Simulation summary

Formula & Space group & Case & Method & Remark & Result \\
\hline
CaP2O6N2H6 & P21/c & - & r²SCAN+rVV10 & - & B$_{0}$ 44 GPa \\
In3GeO6 & Cmc21 & neutral O vacancy, O-rich & r2SCAN meta-GGA & - & formation energy E$_{f}$ 2.11 eV \\
AlAc$_{3}$N & #221 & - & r2SCAN meta-GGA & - & formation enthalpy -0.69 eV/atom \\
SrB$_{2}$O$_{2}$S$_{2}$ & #15 & - & r2SCAN meta-GGA & - & magnetic moment 0.00 μB per atom \\
AlGaZn$_{2}$As$_{2}$S$_{2}$ & #6 & - & G0W0 with spin-orbit coupling & - & calculated band gap 2.48 eV \\
NiGeO$_{6}$H$_{6}$ & #2 & neutral vacant O site (Va$_{O}$) & r²SCAN+U & - & change in net magnetic moment per vacancy 0.00 μ_B \\
Zr$_{2}$O$_{3}$ & #164 & - & r2SCAN meta-GGA & - & calculated density 6.79 g/cm^3; energy above the lowest-energy combination of other phases 277 meV/atom; atomization energy per atom 7.11 eV/atom; density of states at the Fermi energy 0.34 per eV per atom \\
ordered GaSe$_{0.5}$S$_{0.5}$(111) slab & #15 & - & r2SCAN meta-GGA & - & surface energy γ 0.19 J m-2 \\
Mo$_{2}$V$_{2}$O$_{11}$ & #59 & - & r2SCAN meta-GGA & - & calculated density 3.86 g/cm^3; energy above the lowest-energy combination of other phases 36 meV/atom; atomization energy per atom 5.68 eV/atom \\
Be$_{3}$Pd$_{4}$P & #123 & - & r2SCAN meta-GGA & - & atomic volume 13.0 A^3/atom \\
Cu$_{2}$S & #4 & - & r²SCAN+rVV10 & - & B$_{0}$ 104 GPa \\
MgBa$_{2}$H$_{6}$ & #186 & - & r²SCAN+rVV10 & - & magnetic moment 0.00 μB per atom \\
wurtzite ZnO & #186 & - & r2SCAN meta-GGA & - & weighted surface energy of the Wulff shape 1.25 J m-2; surface area fraction of the dominant form on the equilibrium crystal shape 39 %; flatness of the equilibrium crystal shape 1; formation energy of a 5 nm nanoparticle -1.512 eV/atom \\
WZnN$_{2}$ & #186 & - & r²SCANh & - & atomic volume 10.5 A^3/atom \\
pyrochlore Sc$_{2}$Ge$_{2}$O$_{7}$ & - & start: r²SCAN & GW (G0W0 from r²SCAN) & - & calculated band gap 6.44 eV \\
ScRbO$_{2}$ & #194 & - & r2SCAN meta-GGA & - & magnetic moment 0.00 μB per atom \\
NaCa2Zn2Ga9 & Immm & interstitial H & r2SCAN meta-GGA & - & H–host binding energy for a single guest atom -0.38 eV; relaxation volume of one H interstitial 3.8 Å3; H-induced change in net cell magnetic moment (one atom added) 0.00 μ_B \\
LiBa3LaTeO8 & Cmcm & (010) surface & band alignment in G0W0 (on r²SCAN's bands) & the crystal distorts in a learned potential & G0W0 ionization potential 5.46 eV; EA (G0W0) 0.55 eV \\
Nb$_{4}$Sn$_{7}$O$_{24}$(010) slab & #10 & - & r2SCAN meta-GGA & - & surface energy γ 1.06 J m-2 \\
Fe5Pt4Au & P4/m & - & r2SCAN meta-GGA & - & formation enthalpy -0.25 eV/atom \\
Mn5GeB2 & I4/mcm & double counting: fixed, kelvin: 600 & r²SCAN+DMFT at 600 K with a fixed double counting, paramagnetic & - & DMFT bandgap E$_{g}$ in the PM phase 0.0 eV; largest screened local moment along one axis from paramagnetic DMFT 1.55 μ_B \\
CoCeSi & #62 & - & r2SCAN meta-GGA & - & formation enthalpy -0.61 eV/atom \\
MoSn$_{11}$Pb$_{4}$Te$_{16}$ & #139 & - & r²SCAN+rVV10 & the magnetic order is undecided & magnetic moment 0.12 μB per atom \\
Sn$_{3}$Co$_{6}$Nb & #176 & - & r2SCAN meta-GGA & - & atomic volume 15.9 A^3/atom \\
Bi$_{3}$PtPd$_{4}$Sb & #194 & - & r²SCAN+rVV10 & - & atomic volume 21.1 A^3/atom \\
Y$_{4}$Te$_{5}$(001) slab & #87 & slab: large & r2SCAN meta-GGA & - & adsorption energy E$_{ads}$ of H at the r2SCAN level 0.08 eV; adsorption energy E$_{ads}$ of N at the r2SCAN level 0.51 eV; E$_{ads}$(H) − E$_{ads}$(N) (r2SCAN) -0.44 eV \\
Al$_{2}$BaTe$_{4}$ & #97 & - & r²SCAN+rVV10 & - & calculated density 4.73 g/cm^3; energy above the lowest-energy combination of other phases 9 meV/atom; atomization energy per atom 3.85 eV/atom \\
Al$_{6}$AsP$_{5}$ & #8 & - & r²SCAN+rVV10 & - & atomic volume 20.8 A^3/atom \\
TaLi$_{7}$O$_{6}$ & #2 & - & r²SCAN+rVV10 & - & formation enthalpy -2.43 eV/atom \\
VAlZnO$_{5}$ & #58 & - & r2SCAN meta-GGA & - & atomic volume 12.3 A^3/atom \\
Bi$_{2}$Pt$_{5}$Hf & #139 & - & r2SCAN meta-GGA & - & calculated density 15.98 g/cm^3; energy above the lowest-energy combination of other phases 183 meV/atom; atomization energy per atom 5.45 eV/atom; density of states at the Fermi energy 0.49 per eV per atom \\
In$_{6}$Li$_{4}$Se$_{11}$(20$\bar{1}$) slab & #5 & - & r²SCAN+rVV10 & - & valence band maximum below the vacuum level 5.92 eV \\